Computed values

Compound  Symmetry  Functional  Remark  Formation enthalpy [eV atom⁻¹]
hexagonal W2TaN3  #187  DFT (LDA)  -  -0.8
cubic MnZr2Al  #225  PET-OMat-S (machine-learned potential)  -  -0.2
trigonal SnSbBr  #156  PET-MAD-S 1.6 (machine-learned potential)  doubtful: it includes the strain energy of another functional's geometry  -0.2
Hf3Ge3N8  R3  DFT-PBE  -  -0.6